Simulation summary

F/a-HfO2 at 6.7 F atoms nm⁻², Cl atom (bonded to 2 Hf of the surface) of reacted Si2Cl6 (split into Cl5FSi2 (with F from the slab, on Hf) and Cl (on Hf)), surface coverage 0.84 nm⁻² by r2SCAN ΔSCF on r2SCAN+rVV10 geometries (remark: not checked against measurements; one small patch, and a learned potential made the glass; the surface is metastable, as it has a lower form; other products may be lower) => Cl 2p3/2 XPS chemical shift referenced to the Cl atom bonded to Si in the free Si2Cl6 molecule -1.88 eV, initial-state contribution to the chlorine 2p3/2 chemical shift from chlorine bonded to silicon in Si2Cl6 vapour -0.52 eV, screening contribution to the Cl 2p3/2 binding energy shift with respect to Cl bound to Si in gaseous Si2Cl6 -1.36 eV